{"compound": "wurtzite AlN", "space_group": "P63mc", "system": "(10-10) surface, 5.4 Å film", "method": "rSCAN", "remark": "doubtful: it includes the strain energy of another functional's geometry", "surface energy σ [J m-2]": 2.22}
{"compound": "wurtzite aluminum arsenide", "system": "neutral arsenic vacancy defect, 36-atom supercell", "method": "B3LYP", "net spin magnetic moment per cell [μ_B]": 1, "maximum local spin moment [μ_B]": 0.135}
{"compound": "ScBN2", "space_group": "C2/m", "method": "PBE", "mean density of states in a window of roughly ±0.2 eV centred on E_F [states/eV per atom]": 0.122}
{"compound": "zinc-blende indium antimonide", "space_group": "F-43m, cubic", "expt.": "a = 6.479 Å (zincblende)", "method": "PBE", "cell length a [Å]": 6.639}
{"compound": "hexagonal BeTiB", "space_group": "P-6m2, hexagonal", "method": "PBE", "cell length a [Å]": 3.275, "unit cell dimension c [Å]": 3.153, "calculated density [g/cm3]": 3.837, "mean distance to the closest neighbouring atom [Å]": 2.081, "shortest nearest-neighbor distance [Å]": 1.891}
{"compound": "monoclinic Al6P3As2Sb", "space_group": "C2, monoclinic", "system": "neutral phosphorus-on-arsenic antisite defect, 36-atom supercell, elemental reference states", "method": "PBEsol", "formation energy [eV]": -0.28}
{"compound": "cubic FeAl (iron monoaluminide)", "space_group": "Pm-3m, cubic", "system": "(110) facet, 8.3 Å thick film", "method": "PBEsol", "surface energy σ [J m-2]": 2.26}
{"compound": "hexagonal graphite (carbon)", "system": "neutral lattice vacancy (site 1 of 2), 48-atom supercell, elemental reference states", "method": "vdW-DF-C09", "remark": "doubtful: it includes the strain energy of another functional's geometry", "formation energy [eV]": 8.09}
{"compound": "tetragonal HfTiO4 (hafnium titanate)", "space_group": "I-4m2, tetragonal", "system": "(100) facet, 3.9 Å thick film", "method": "HSE06", "conduction band minimum below the vacuum level [eV]": 2.99}
{"compound": "ZrN (zirconium nitride)", "system": "(10-10) thin film, thickness ≈ 8 Å, Hf substituted for the outermost Zr", "method": "PBE", "WF [eV]": 3.72}
{"compound": "monoclinic YScAl4N6", "space_group": "Cm, monoclinic", "system": "carbon at the nitrogen position (next to 3 Al and 1 Sc), 1/18 substitution", "method": "r²SCAN", "net spin magnetic moment per cell [μ_B]": 1, "maximum local spin moment [μ_B]": 0.352}
{"compound": "TiAl", "space_group": "P4/nmm", "system": "(100) surface, 7.0 Å film", "method": "PET-OMat-S (machine-learned potential)", "surface energy σ [J m-2]": 1.56}